DFT results

According to DFT (r2SCAN), RbNaSiO3 (P21) has a largest coupling of a longitudinal thickness vibration of 1.3 %, a largest longitudinal piezoelectric strain coefficient of 6.4 pC/N, a largest longitudinal piezoelectric stress coefficient of 0.34 C/m², a largest transverse coefficient e31,f of a clamped film of 0.51 C/m², a largest longitudinal piezoelectric voltage coefficient of 70.8 mV m/N and a largest harvesting figure e31,f²/ε of 3.0 GPa.

At the DFT (r2SCAN) level, TiGeO4 (I41md) shows a largest coupling of a longitudinal thickness vibration of 0.2 %, a largest longitudinal piezoelectric strain coefficient of 4.0 pC/N, a largest longitudinal piezoelectric stress coefficient of 1.08 C/m², a largest transverse coefficient e31,f of a clamped film of 1.63 C/m², a largest longitudinal piezoelectric voltage coefficient of 3.7 mV m/N and a largest harvesting figure e31,f²/ε of 2.1 GPa.

According to DFT (r2SCAN), Na3AsS4 (No. 217) has a largest coupling of a longitudinal thickness vibration of 29.9 %, a largest longitudinal piezoelectric stress coefficient of 1.12 C/m², a hydrostatic piezoelectric coefficient of 0.0 pC/N and a largest coupling of a shear thickness vibration of 84.2 %.

At the DFT (r2SCAN) level, SnCuHoCl6 (No. 143) shows a largest coupling of a longitudinal thickness vibration of 2.4 %, a largest longitudinal piezoelectric stress coefficient of 0.26 C/m², a largest transverse coefficient e31,f of a clamped film of 0.40 C/m², a largest harvesting figure e31,f²/ε of 1.4 GPa, a hydrostatic piezoelectric coefficient of 6.3 pC/N and a least principal strain coefficient in a field along the polar axis of 0.6 pC/N.

At the DFT (r2SCAN) level, cubic Na3SbSe4 shows a largest coupling of a longitudinal thickness vibration of 22.5 % and a largest longitudinal piezoelectric stress coefficient of 0.98 C/m².

At the DFT (r2SCAN) level, Mg3TeO6 (No. 146) shows a largest coupling of a longitudinal thickness vibration of 0.9 %, a largest longitudinal piezoelectric strain coefficient of 2.0 pC/N, a largest longitudinal piezoelectric stress coefficient of 0.46 C/m², a largest transverse coefficient e31,f of a clamped film of 0.34 C/m², a largest longitudinal piezoelectric voltage coefficient of 23.9 mV m/N and a largest harvesting figure e31,f²/ε of 1.6 GPa.

At the DFT (r2SCAN) level, SrNaBrCl2 (No. 186) shows a largest coupling of a longitudinal thickness vibration of 25.5 %, a largest longitudinal piezoelectric strain coefficient of 68.4 pC/N, a largest longitudinal piezoelectric stress coefficient of 0.80 C/m², a largest transverse coefficient e31,f of a clamped film of 0.48 C/m², a largest longitudinal piezoelectric voltage coefficient of 488.3 mV m/N and a largest harvesting figure e31,f²/ε of 2.3 GPa.

According to DFT (r2SCAN), TlHClF (No. 46) has a largest coupling of a longitudinal thickness vibration of 16.7 %, a largest longitudinal piezoelectric stress coefficient of 0.57 C/m², a hydrostatic piezoelectric coefficient of 32.8 pC/N and a least principal strain coefficient in a field along the polar axis of 3.9 pC/N.

According to DFT (r2SCAN), Li2Dy3O(BO3)3 (P1) has a largest coupling of a longitudinal thickness vibration of 3.4 %, a largest longitudinal piezoelectric strain coefficient of 11.6 pC/N, a largest longitudinal piezoelectric stress coefficient of 0.66 C/m², a largest transverse coefficient e31,f of a clamped film of 0.75 C/m², a largest longitudinal piezoelectric voltage coefficient of 107.0 mV m/N and a largest harvesting figure e31,f²/ε of 5.5 GPa.

According to r2SCAN+rVV10, MgLi2Br4 (No. 121) has a largest coupling of a longitudinal thickness vibration of 3.6 %, a largest longitudinal piezoelectric strain coefficient of 10.3 pC/N, a largest longitudinal piezoelectric stress coefficient of 0.20 C/m², a largest transverse coefficient e31,f of a clamped film of 0.20 C/m², a largest longitudinal piezoelectric voltage coefficient of 244.7 mV m/N and a largest harvesting figure e31,f²/ε of 0.9 GPa.

According to DFT (r2SCAN), RbOH·H2O (No. 8) has a largest coupling of a longitudinal thickness vibration of 3.7 %, a largest longitudinal piezoelectric strain coefficient of 18.0 pC/N, a largest longitudinal piezoelectric stress coefficient of 0.28 C/m², a largest longitudinal piezoelectric voltage coefficient of 288.0 mV m/N, a hydrostatic piezoelectric coefficient of 8.9 pC/N and a largest piezoelectric shear coefficient of 24.0 pC/N.

At the DFT (r2SCAN) level, Li2SiS3 (No. 36) shows a largest coupling of a longitudinal thickness vibration of 1.7 %, a largest longitudinal piezoelectric strain coefficient of 6.6 pC/N, a largest longitudinal piezoelectric stress coefficient of 0.29 C/m², a largest transverse coefficient e31,f of a clamped film of 0.29 C/m², a largest longitudinal piezoelectric voltage coefficient of 94.8 mV m/N and a largest harvesting figure e31,f²/ε of 1.3 GPa.

At the DFT (r2SCAN) level, SrKF3 (No. 161) shows a largest coupling of a longitudinal thickness vibration of 0.2 %, a largest longitudinal piezoelectric strain coefficient of 6.0 pC/N, a largest longitudinal piezoelectric stress coefficient of 0.07 C/m², a largest longitudinal piezoelectric voltage coefficient of 101.4 mV m/N, a hydrostatic piezoelectric coefficient of 0.2 pC/N and a largest piezoelectric shear coefficient of 6.7 pC/N.

According to DFT (r2SCAN), MoO3 (R3c) has a largest coupling of a longitudinal thickness vibration of 65.0 %, a largest longitudinal piezoelectric strain coefficient of 165.9 pC/N, a largest longitudinal piezoelectric stress coefficient of 4.23 C/m², a largest transverse coefficient e31,f of a clamped film of 6.71 C/m², a largest longitudinal piezoelectric voltage coefficient of 176.5 mV m/N and a largest harvesting figure e31,f²/ε of 76.9 GPa.

According to DFT (r2SCAN), LiNbO3-type TaLiO3 has a largest coupling of a longitudinal thickness vibration of 14.3 %, a largest longitudinal piezoelectric strain coefficient of 17.6 pC/N, a largest longitudinal piezoelectric stress coefficient of 3.78 C/m², a largest transverse coefficient e31,f of a clamped film of 2.83 C/m², a largest longitudinal piezoelectric voltage coefficient of 41.2 mV m/N and a largest harvesting figure e31,f²/ε of 22.7 GPa.

At the DFT (r2SCAN) level, Li4CsCl5 (No. 26) shows a largest coupling of a longitudinal thickness vibration of 12.2 %, a largest longitudinal piezoelectric strain coefficient of 31.1 pC/N, a largest longitudinal piezoelectric stress coefficient of 0.48 C/m², a largest transverse coefficient e31,f of a clamped film of 0.51 C/m², a largest longitudinal piezoelectric voltage coefficient of 408.1 mV m/N and a largest harvesting figure e31,f²/ε of 4.1 GPa.